At the DFT-HSE06 level, CaSO4 (F-43m) (-1% uniaxial strain along [111]) shows a theoretical band-gap energy of 6.6 eV. At the DFT-PBEsol level, Ba2SrTi3O9 (Pm) shows a formation energy of -3.2 eV per atom. According to DFT-PBEsol, GaEuO₃ (C2/m, #12) (uniaxial strain ∥ [100]: +1.6%, transverse dimensions constant) has a density of states within about 0.2 eV of the Fermi energy of 0.885 states/eV per atom, a spin polarisation near the Fermi level of 100 %, a highest spin moment of any atom of 5.984 μB, a strain energy of 2.142 meV/atom and an axial stress under uniaxial loading (tensile positive) of 3.038 GPa. At the DFT-r2SCAN level, NbRuN₂ (P2/m, #10) shows a density of states within about 0.4 eV of the Fermi energy of 0.409 states/eV per atom.